2H-Ge, +4.5% isotropic strain within the (11-20) plane; rSCAN; computed E_gap 0.0 eV
tetragonal Sc2FeAl4Ga2 [I4/mmm], cell parameters taken from Sc2FeAl4Si2; MS-PBEl; computed E_gap 0.0 eV
orthorhombic Sr2Bi2S7 [Imma]; DFT (LDA); computed E_gap 0.0 eV
PuNTe [P4/nmm]; HSE12; computed E_gap 0.0 eV